First-principles data

| crystal | space group | case | theory | result |
|---|---|---|---|---|
| tetragonal K4TiMn2As4 | I-42m | - | r2SCAN+rVV10 | density 3.45 g/cc; cohesive energy E_c 3.23 eV/atom |
| W5Si3-type Cr5Si3 | - | (110) face | r2SCAN | γ_surf 1.75 J/m2 |